DFT results

Fe4Ir (I4/m), (120) surface
functional: r2SCAN meta-GGA
WF: 3.9 eV

orthorhombic titanium nitride Ti<sub>4</sub>N (Cmmm), (110)-oriented surface
functional: r2SCAN meta-GGA
WF: 3.9 eV

cubic intermetallic ScNi<sub>2</sub> (Fd-3m), (100)-oriented surface, no spin
functional: r2SCAN meta-GGA
WF: 3.7 eV

hexagonal titanium nitride Ti<sub>3</sub>N (P6<sub>3</sub>22), (10-11)-oriented surface
functional: r2SCAN meta-GGA
WF: 3.2 eV

orthorhombic magnesium palladium hydride Mg<sub>2</sub>Pd<sub>2</sub>H (Cmce), (110)-oriented surface
functional: r2SCAN meta-GGA
WF: 3.6 eV

L10 VRh, (201)-oriented surface
functional: r2SCAN meta-GGA
WF: 4.4 eV

tetragonal intermetallic TiIn (P4/mmm), (110)-oriented surface
functional: DFT (PBEsol)
WF: 4.2 eV

hexagonal manganese aluminum carbide Mn<sub>2</sub>AlC (P6<sub>3</sub>/mmc), (10-12)-oriented surface
functional: r2SCAN meta-GGA
WF: 4.3 eV

tetragonal niobium chromium carbide Nb<sub>4</sub>CrC<sub>4</sub> (I4/m), (130)-oriented surface, no spin
functional: DFT (PBEsol)
WF: 3.9 eV

tetragonal titanium molybdenum silicide TiMo<sub>2</sub>Si (P4<sub>2</sub>/mmc), (212)-oriented surface
functional: r2SCAN meta-GGA
WF: 3.9 eV

tetragonal tungsten molybdenum boride WMoB (P4/mbm), (211)-oriented surface
functional: r2SCAN meta-GGA
WF: 4.8 eV

orthorhombic calcium copper nickel nitride Ca<sub>3</sub>CuNi<sub>2</sub>N<sub>3</sub> (Cccm), (001)-oriented surface
functional: DFT (PBEsol)
WF: 1.9 eV

tetragonal thorium manganese carbide ThMn<sub>4</sub>C<sub>4</sub> (I4/m), (121)-oriented surface
functional: r2SCAN meta-GGA
WF: 3.7 eV

orthorhombic gadolinium chromium nickel silicide Gd<sub>2</sub>CrNiSi<sub>4</sub> (Pmmn), (011)-oriented surface
functional: r2SCAN meta-GGA
WF: 3.4 eV

tetragonal calcium copper nickel nitride Ca<sub>2</sub>CuNiN<sub>2</sub> (P4<sub>2</sub>/mnm), (112)-oriented surface
functional: r2SCAN meta-GGA
WF: 3.2 eV

YTh2MnC3 (P4/mmm), (110) surface plane
functional: r2SCAN meta-GGA
WF: 2.9 eV

monoclinic molybdenum technetium boride MoTc<sub>2</sub>B<sub>2</sub> (C2/m), (10-1)-oriented surface
functional: DFT (PBEsol)
WF: 4.9 eV

monoclinic iron arsenide Fe<sub>7</sub>As<sub>17</sub> (C2/m), (24-1)-oriented surface
functional: r2SCAN meta-GGA
WF: 5.0 eV

orthorhombic vanadium manganese cobalt boride VMn<sub>2</sub>Co<sub>3</sub>B<sub>3</sub> (Pmma), (201)-oriented surface
functional: r2SCAN meta-GGA
WF: 4.3 eV

tetragonal intermetallic CoGa<sub>2</sub> (P4/mmm), (111)-oriented surface
functional: r2SCAN meta-GGA
WF: 4.6 eV

monoclinic nickel titanium nitride NiTi<sub>6</sub>N<sub>7</sub> (P2<sub>1</sub>/m), (001)-oriented surface
functional: r2SCAN meta-GGA
WF: 4.2 eV

cubic intermetallic LiMn<sub>2</sub>Ga (Fm-3m), (331)-oriented surface
functional: r2SCAN meta-GGA
WF: 3.7 eV

tetragonal intermetallic FeGa (P4/mmm), (211)-oriented surface
functional: r2SCAN meta-GGA
WF: 4.5 eV

Ru3B (R-3c), (01-12) surface
functional: r2SCAN meta-GGA
WF: 4.4 eV